DFT results

At the r2SCAN+rVV10 level, Na3Sc3CrTe8 in R-3m shows a ΔH_f of -1.2 eV atom⁻¹.
According to r2SCAN+U, CsCaUBr₆ in P-31c has a ΔH_f of -2.0 eV atom⁻¹.
At the r2SCAN meta-GGA level, Nb3Mo4Cr in P4/mmm shows a ΔH_f of 0.0 eV atom⁻¹.
According to r2SCAN+rVV10, PdH6C4O4 in P21/m has a ΔH_f of -0.6 eV atom⁻¹.
At the r2SCAN+U+rVV10 level, KSrCrBr₆ in P-31c shows a ΔH_f of -1.6 eV atom⁻¹.
According to r2SCAN+U, CsGaUBr6 in P-31c has a ΔH_f of -1.5 eV atom⁻¹.
At the r2SCAN meta-GGA level, Nb₂Ir₉Cu in P4/mmm shows a ΔH_f of -0.4 eV atom⁻¹.
According to r2SCAN meta-GGA, Hf3Cr2Ga6 in Pmmn has a ΔH_f of -0.4 eV atom⁻¹.
At the r2SCAN meta-GGA level, SrMoO₄ in Cmcm shows a ΔH_f of -2.7 eV atom⁻¹. Experiment gives SrMoO4 (I41/a) a formation enthalpy of -1561.1 kJ/mol (298 K).
According to r2SCAN meta-GGA, LaNpO₄(OH)₂ in P-1 has a ΔH_f of -2.5 eV atom⁻¹.
According to r2SCAN meta-GGA, EuRhIrSi₂ in I-4m2 has a ΔH_f of -1.1 eV atom⁻¹.
According to r2SCAN meta-GGA, Ca₃RhGa₂ in Pnma has a ΔH_f of -0.5 eV atom⁻¹.
According to r2SCAN meta-GGA, CoRh2Pt9 in P4/mmm has a ΔH_f of -0.1 eV atom⁻¹.
According to r2SCAN+U, Ni₂FeGeO₆ in P1 has a ΔH_f of -1.5 eV atom⁻¹.
At the r2SCAN+U level, Sr₂Ni(SeO₃)₂Cl₂ in P2₁/c shows a ΔH_f of -1.9 eV atom⁻¹.
According to r2SCAN meta-GGA, Li₄BaN₂ in I4₁/amd has a ΔH_f of -0.5 eV atom⁻¹.